Simulation summary

crystal	symmetry	system	method	result
germanium carbide	P63/mmc, hexagonal	two-dimensional crystal, 4 layers	rev-vdW-DF2	average nearest-neighbour interatomic distance 1.862 angstrom; height difference Δz between the highest and lowest atoms 10.85 angstrom; mean spacing of neighbouring layers 3.609 angstrom
GeSi2	P3m1, trigonal	(11-20) face, 5.8 Å film, hydrogen-capped	r2SCAN	ionization potential (IP) 4.89 eV
Hf3S4Se2	Cm	sheet, 1 layer	PBE+D3(BJ)	average nearest-neighbour interatomic distance 2.570 angstrom; height difference Δz between the highest and lowest atoms 3.087 angstrom; unit-cell edge length a 3.655 angstrom; unit-cell parameter b 18.96 angstrom
LiFeP	P4/nmm, tetragonal	Pt_Fe center, 1 in 8	vdW-DF-cx	N(E) within ~0.4 eV of EF 0.398 states/eV per atom
Li6AgZn	R-3m, rhombohedral	-	PBEsol	wavenumber of the lowest-lying optical phonon at the Brillouin zone centre (negative if imaginary) 69.00 cm^-1
Ga2NP	P3m1, trigonal	(11-20) face, 3.5 Å film	PBEsol	ionization potential (IP) 5.50 eV
Sr2Cu6P5	Fmmm, orthorhombic	-	PBE	N(E) within ~0.4 eV of EF 0.219 states/eV per atom
ZnSiSe3	R3c, rhombohedral	-	PBE	formation energy -0.25 eV atom⁻¹